Simulation summary

orthorhombic TiS₂ (Pbca) was studied in r²SCAN, where its lowest optical phonon at the zone centre (negative if imaginary) equals 81.41 cm⁻¹. Within PET-OMAD-S (machine-learned potential), tetragonal PtPdCaGe₂ (I-4m2) is found to have a lowest optical phonon at the zone centre (negative if imaginary) of 64.34 cm⁻¹. Within LDA, triclinic Al₂SeSI₂ (P-1) (remark: doubtful: it relaxed to a cell whose proportions differ from the given one's by over 8%) is found to have a lowest optical phonon at the zone centre (negative if imaginary) of 26.94 cm⁻¹. ZrFe4Pd (F-43m) was studied in HSE, where its lowest optical phonon at the zone centre (negative if imaginary) equals 96.60 cm⁻¹. Within HSE12s, CoPt3 (Pm-3m) is found to have a lowest optical phonon at the zone centre (negative if imaginary) of 111.7 cm⁻¹. monoclinic In₃ZnLa₂ (Cm) was studied in SevenNet-0 (machine-learned potential), where its lowest optical phonon at the zone centre (negative if imaginary) equals 39.11 cm⁻¹. Ag4Zn2InGa (Cmmm) (+1.5% uniaxial strain along [001]) was studied in r²SCAN, where its lowest optical phonon at the zone centre (negative if imaginary) equals 12.46 cm⁻¹. Within GGA-PBEsol, pyrochlore Sc₂Si₂O₇ (Fd-3m) (at 4 GPa) is found to have a lowest optical phonon at the zone centre (negative if imaginary) of 39.16 cm⁻¹. rhombohedral IrBaF₆ (R-3m) (-1.5% biaxial strain in the (11-20) plane) was studied in r²SCAN (remark: doubtful: the cells may be in different spin or electronic states, so their differences needn't come from the stated change), where its lowest optical phonon at the zone centre (negative if imaginary) equals -54.29 cm⁻¹. Within GGA-PBEsol, MnPt8 (I4/mmm) is found to have a lowest optical phonon at the zone centre (negative if imaginary) of 98.55 cm⁻¹. Within PET-MAD-S 1.6 (machine-learned potential), hexagonal ZnAgIn (P-6m2) is found to have a lowest optical phonon at the zone centre (negative if imaginary) of 33.54 cm⁻¹. NbTaSi2C4 (P3m1) (-0.8% uniaxial strain along [11-20]) was studied in r²SCAN, where its lowest optical phonon at the zone centre (negative if imaginary) equals 81.08 cm⁻¹. FePtRhGe (F-43m) was studied in HISS (remark: doubtful: the run may have ended in a false, metastable or unconverged electronic or spin state), where its lowest optical phonon at the zone centre (negative if imaginary) equals -216.3 cm⁻¹. Within r²SCAN, monoclinic HfZn₂O₄ (C2/m) (-0.5% biaxial strain in the (010) plane) is found to have a lowest optical phonon at the zone centre (negative if imaginary) of 83.52 cm⁻¹. Zn2GaPN4 (I-4) (+3% biaxial strain in the (001) plane, other dimensions held) was studied in r²SCAN, where its lowest optical phonon at the zone centre (negative if imaginary) equals 164.9 cm⁻¹. cubic Rh₇Nb (Fm-3m) was studied in GFN1-xTB (tight binding), where its lowest optical phonon at the zone centre (negative if imaginary) equals 106.1 cm⁻¹.